rev-vdW-DF2 predicts that simple cubic silicon (relaxed from Pm-3m) has a density of states within about 0.4 eV of the Fermi level of 0.444 states/eV per atom.

LDA+U predicts that Eu3In2O5F2 [I4/mmm] (same cell size and shape as Ba3In2O5F2) (remark: doubtful) has a density of states within about 0.4 eV of the Fermi level of 0.153 states/eV per atom and a spin polarisation near the Fermi level of 80.91 %.

DFT-r2SCAN predicts that Ru2NiAl3 [Pmmm] has a density of states within about 0.4 eV of the Fermi level of 0.327 states/eV per atom.

DFT-PBEsol predicts that MnPtAgPb [P-42m] has a density of states within about 0.4 eV of the Fermi level of 0.440 states/eV per atom, a spin polarisation near the Fermi level of -7.48 %, a largest spin moment on one atom of 3.878 μB and an energy relative to the F-43m order of 15.61 meV/atom.

DFT (LDA) gives palladium diselenide [Pa-3] (ε_biax = -1.5% in the (111) plane) a density of states within about 0.4 eV of the Fermi level of 0.559 states/eV per atom.

r²SCAN+SOC predicts that HfTa2Nb2C5 [P1] (ordered, space group Cm) has a density of states within about 0.4 eV of the Fermi level of 0.299 states/eV per atom.

WC predicts that Ti5MoN6 [C2/m] (-3.6% axial strain in the [001] direction) has a density of states within about 0.4 eV of the Fermi level of 0.436 states/eV per atom.

r²SCAN+rVV10 predicts that chromium nitride [I4/mmm] (uniaxial strain ∥ [001]: +2%, transverse dimensions constant) (remark: doubtful) has a density of states within about 0.4 eV of the Fermi level of 0.136 states/eV per atom.